| Crystal | Symmetry | Theory | Remark | ΔE_f [eV atom⁻¹] |
|---|---|---|---|---|
| MgCd2ZnSe4 | No. 160 | HSE | - | -0.9 |
| HfZrMoCu | No. 99 | GGA-PBEsol | - | -0.1 |
| InGa3PSb3 | No. 8 | OFR2 | - | 0.0 |
| CdPb3Se3Te | R3m | SevenNet-l3i5 (machine-learned potential) | - | -0.4 |
| ZnCd4SSe4 | No. 44 | PET-OMat-S (machine-learned potential) | - | -0.6 |
| Zn2ZrO4 | No. 74 | SevenNet-0 (machine-learned potential) | - | -2.2 |
| Ti6AuAs2 | P-62m | r²SCAN | - | -0.7 |
| Ir6Al2B | Fm-3m | TM | doubtful: it includes the strain energy of another functional's geometry | -0.4 |
| AgCu2AsS4 | I-42m | GGA-PBEsol | - | -0.2 |
| La2AsTe | R3m | GGA-PBEsol | - | -1.6 |
| ThCr2Si2-type SrRh2As2 | - | DFT-LDA | doubtful: it includes the strain energy of another functional's geometry | -0.8 |
| In3Ga2Al2As7 | No. 160 | DFT-LDA | - | -0.3 |
| Ni5Ge | No. 12 | r²SCAN | - | -0.1 |
| SrPdSn3 | No. 107 | r²SCAN | - | -0.6 |
| Hf10ZnCd | I4/mmm | optB88-vdW | doubtful: it includes the strain energy of another functional's geometry | 0.0 |
| BaRuIn3 | Pm-3m | SOGGA | - | -0.3 |